Compound  System  Functional  Remark  net growth per cycle (GPC) of Ru at 400 °C [atoms/nm²]
thermal ALD of RuAl on Al-terminated RuAl(100) from Ru(dmbd)(CO)3, then AlH3(N(CH3)3)  doses: 10 Pa for 2 s then 100 Pa for 10 s, with 5 s purges, dmbd: 2,3-dimethylbutadiene  a mean-field microkinetic model on r2SCAN+rVV10//rev-vdW-DF2 (worse than guessing on published processes)  this model missed its lab check; growth from the precursor alone may be false; the model has no sink for the precursor's carbon, so any that stays limits growth; some by-products' volatility is assumed; the cycles deposit an excess of the co-reactant's metal, with solid Al2O3 favoured; the co-reactant alone keeps depositing its own metal  0.0051
thermal atomic layer deposition of ruthenium on Ru(10$\bar{1}$1) with Ru(C$_6$H$_6$)(CHD) as precursor and N$_2$H$_4$ as co-reactant  doses: 10 Pa for 2 s then 100 Pa for 10 s, with 5 s purges, chd: 1,3-cyclohexadiene  a mean-field microkinetic model on rev-vdW-DF2 (worse than guessing on published processes)  this model missed its lab check; the model has no sink for the precursor's carbon, so any that stays limits growth; self-limited growth  1.6